formula; symmetry; theory; K_0 [GPa]
Mg3RhAg2; P4/mmm; DFT-LDA; 95
orthorhombic Tl2SCl6; No. 71; PET-MAD-S 1.6 (machine-learned potential); 19
orthorhombic NbMo; No. 74; DFT (PBEsol); 231
LiPN2; I-42d; PET-OMAD-S (machine-learned potential); 134